Simulation summary

PW91 run on MnFeNi6 [P4/mmm] finished: density of states within about 0.2 eV of the Fermi level = 0.794 states/eV per atom, spin polarisation near the Fermi level = -34.96 %, largest spin moment on one atom = 3.297 μB
LDA run on Mo2N [R-3m] finished: density of states within about 0.2 eV of the Fermi level = 0.572 states/eV per atom, mean Fermi velocity = 4.077 10⁵ m/s
PBE run on RuNbO4 [Cmmm] finished: density of states within about 0.2 eV of the Fermi level = 0.562 states/eV per atom, spin polarisation near the Fermi level = -45.96 %, largest spin moment on one atom = 0.635 μB
PBEsol run on HfZrW2Cr2 [Imm2], +1.6% uniaxial deformation along [010], cell otherwise fixed finished: density of states within about 0.2 eV of the Fermi level = 0.540 states/eV per atom, energy relative to the unstrained cell = 4.417 meV/atom, uniaxial stress, positive in tension = 5.521 GPa
RPBE run on NbIr3 [Pm-3m] finished: density of states within about 0.2 eV of the Fermi level = 0.412 states/eV per atom, mean Fermi velocity = 5.880 10⁵ m/s
LDA run on CsCl-type CoAl, (001)-plane biaxial strain: +0.5% finished: density of states within about 0.2 eV of the Fermi level = 0.407 states/eV per atom, mean Fermi velocity = 3.351 10⁵ m/s, energy relative to the unstrained cell = 0.570 meV/atom, mean in-plane stress, positive in tension = 1.827 GPa
PBEsol run on Bi2RuFeO6 [R3], +1.6% uniaxial strain along [0001], other dimensions held finished: density of states within about 0.2 eV of the Fermi level = 0.704 states/eV per atom, spin polarisation near the Fermi level = 18.28 %, largest spin moment on one atom = 3.618 μB
PBEsol run on hcp Cu [P6_3/mmc] finished: density of states within about 0.2 eV of the Fermi level = 0.325 states/eV per atom, mean Fermi velocity = 10.01 10⁵ m/s, energy relative to the fcc structure = 7.89 meV/atom